Calculated properties

r²SCAN predicts that the 11 O atoms (those within 4 Å of the defect) at an O vacancy (charge +2; the missing O was bonded to 1 In and 2 Ga; nearest metals In at 2.3 Å, Ga at 2.5 Å, Zn at 2.9 Å, Ga at 3.1 Å and Ga at 3.5 Å) in a-InGaZnO4 at a low density of 5.53 g/cm³ (remark: not checked against measurements; a learned potential made the glass; without the cell's charged background, about 0.2 eV higher per unit of positive charge) has a site-averaged initial-state O 1s CLBE shift relative to the same sites without the defect of 0.13 eV.
r2SCAN ΔSCF on r2SCAN+rVV10 geometries predicts that a surface O atom (bonded to H and Si, and to Ta of the adsorbate; donating an H bond to O; 0.1 Å below the adsorbate-free surface's top heavy atom) beside intact adsorbed TaF5 on am-SiO2 with a surface OH concentration of 4.1 per nm² (coverage 0.69 × 10¹⁴ cm⁻²) (remark: its lab check passed, but had no case like this; one small patch, and a learned potential made the glass; the surface is metastable, as it has a lower form) has an O 1s binding energy (referenced to the vacuum level of the adsorbate-free surface, calibrated to one measured line) of 539.19 eV, an O 1s binding energy shift relative to the substrate peak of 0.98 eV, an O 1s XPS shift due to initial-state effects, measured from the substrate's own peak of 0.83 eV and an O 1s core-level shift from the substrate line (final-state part only) of 0.15 eV.